Computed values

At the WC level, tetragonal ordered CuGa1.5Al1.5 [P-4m2] shows a density of electronic states g(E) within roughly 0.2 eV on either side of the Fermi level of 0.323 states/eV per atom.